First-principles data

At the GGA-PBE level, AlGaN2 [R3m] shows a volume per atom of 11 Å^3/atom.
At the LDA level, tin antimonide [P-6m2] shows an electronic density of states near the Fermi level (within about 0.2 eV) of 0.498 states/eV per atom.
At the GGA-PBE level, TiCrB [P-62m] shows a net magnetization of 0.3 Bohr magnetons per atom.
According to GGA-PBEsol, CSi3O8 [Fmm2] (remark: doubtful) has a hole effective mass (harmonic mean over directions) of 1.450 m_0.
At the GGA-PBEsol level, ZnLa2O4 [I4/mmm] shows a lattice parameter a of 3.891 angstrom, a unit-cell parameter c of 12.55 angstrom, a calculated density of 7.116 g/cm3, an average nearest-neighbor distance of 2.134 angstrom, a minimum distance from La to its nearest neighbors of 2.275 angstrom and a longest La bond length in the first coordination shell of 2.275 angstrom.
At the HSE06@PBE level, Ba2LaNbS6 [C2/m] shows a calculated smallest direct gap of 1.861 eV.
According to HSE06@PBE, SrAl2SnO6 [R32] has a calculated bandgap energy of 2.2 eV.
According to PET-MAD-S 1.6 (machine-learned potential), GeSiCSn [Pmm2] (at 8 GPa) has a volume per atom of 17 Å^3/atom.
According to GGA-PBEsol, Al3GaO6 [R3] (at 12 GPa) has a volumetric change of -4.498 %.
At the GGA-PBEsol level, Ca2TiVO6 [P4/mmm] shows an E_f of -3.0 eV atom⁻¹.
According to PBEsol+D3, NaP2SbSe6 [C2] (remark: doubtful: it includes the strain energy of another functional's geometry) has an E_f of -0.3 eV atom⁻¹.
At the SevenNet-0 (machine-learned potential) level, Pb2SnSe3 [P-3m1] (on the lattice of Pb2SnS3) shows a bulk elastic modulus of 71 GPa.
According to PW91, AuTe2I [Pmma] (remark: doubtful) has an electronic density of states near the Fermi level (within about 0.2 eV) of 0.113 states/eV per atom.
According to HSE06@PBE, SnGeSeTe [R3m] (+1% uniaxial strain along [0001]) has a calculated smallest direct gap of 0.680 eV.
According to rev-vdW-DF2, a sheet of WV2MoO10 (isotropic in-plane strain of +0.5%) has an ionization energy of 5.8 eV.
At the GGA-PBE level, YGaO3 [C2/m] shows a conduction-band effective mass of 0.39 m_0.
At the RPBE level, WMoO4 [Cmmm] (remark: doubtful: it includes the strain energy of another functional's geometry) shows an E_f of -1.7 eV atom⁻¹.
According to LDA, TiVSi4 [F222] has an electronic density of states near the Fermi level (within about 0.2 eV) of 0.330 states/eV per atom.
According to GGA-PBEsol, TiTaW2 [P-3m1] (-1% [11-20] uniaxial strain) has a lattice parameter a of 4.504 angstrom, a unit-cell parameter c of 11.05 angstrom, a calculated density of 15.42 g/cm3, an average nearest-neighbor distance of 2.709 angstrom, a minimum distance from Ta to its nearest neighbors of 2.706 angstrom and a longest Ta bond length in the first coordination shell of 3.187 angstrom.
According to SevenNet-l3i5 (machine-learned potential), TiMnO4 [Cmmm] has an isotropic shear modulus μ (Hill approximation) of 87.68 GPa and a polycrystalline Young's modulus (Hill) of 231.7 GPa.
According to optB88-vdW, WSSe [P-6m2] has a volume per atom of 20 Å^3/atom.
At the rev-vdW-DF2 level, h-boron nitride (ε_biax = -0.75% in the (0001) plane) shows an out-of-plane strain normal to (0001) of -0.113 %.
At the GLLB-SC level, YAgSTe [Pmm2] (ε_biax = -1% in the (001) plane) shows a hole effective mass (harmonic mean over directions) of 0.617 m_0.
According to r²SCAN, Hf3TiAl2C2 [P-3m1] has a lattice parameter a of 3.215 angstrom, a unit-cell parameter c of 28.36 angstrom, a calculated density of 8.650 g/cm3, an average nearest-neighbor distance of 2.398 angstrom, a minimum distance from Ti to its nearest neighbors of 2.156 angstrom and a longest Ti bond length in the first coordination shell of 2.156 angstrom.
According to GGA-PBE, TiWO5 [Pmn21] (ε_biax = -0.5% in the (001) plane) has a strain energy per atom of 0.453 meV/atom and a mean in-plane stress σ_∥ (positive = tensile) of -1.114 GPa.
According to PET-MAD-S 1.6 (machine-learned potential), RbAu3S2 [C2/m] (remark: without LO-TO splitting) has an ω_max(Γ) of 380 cm⁻¹.
At the LDA level, PtPdSi2 [Pmc21] shows an electronic density of states near the Fermi level (within about 0.4 eV) of 0.249 states/eV per atom and a relative energy vs. P21/m ordering of 12.16 meV/atom.
According to PBE0, CdVO3 [Cmcm] has a maximum local spin moment of 1.020 μB.
At the GGA-PBEsol level, TaNbV2O10 [Pm] shows a bulk elastic modulus of 143 GPa.
At the PBE0 level, CoCl3 [P3212] shows a calculated bandgap energy of 3.9 eV.
At the GGA-PBEsol level, In3AlGa2P6 [P31m] (ε_biax = +2% in the (0001) plane) (remark: doubtful) shows a static dielectric constant of 13.
When unstrained C (diamond, Fd-3m) is measured, the highest zone-centre phonon is 1332 cm⁻¹ (single crystal, T2g, Raman). According to GGA-PBE, C [Fd-3m] (+1.5% biaxial strain in the (111) plane) (remark: without LO-TO splitting) has an ω_max(Γ) of 1285 cm⁻¹.